amorphous HfO2 bearing 6.7 OH groups per square nanometer, F atom (bonded to C) of intact adsorbed CH2F2, at a coverage of 0.84/nm²; r²SCAN+rVV10 (remark: one small patch, and a learned potential made the glass); bond distance R(F–C): 1.36 Å; vertical offset Δz from the highest non-H atom of the pre-adsorption surface: -1.4 Å
beta-Si3N4 (0001) (clean surface), F atom (bonded to C; one of 3 alike) of intact adsorbed CF4, at a coverage of 0.67/nm²; r²SCAN+rVV10 (remark: the surface is metastable, as it has a lower form; at best metastable, as a reacted form is lower); bond distance R(F–C): 1.30 Å; vertical offset Δz from the highest non-H atom of the pre-adsorption surface: 3.0 Å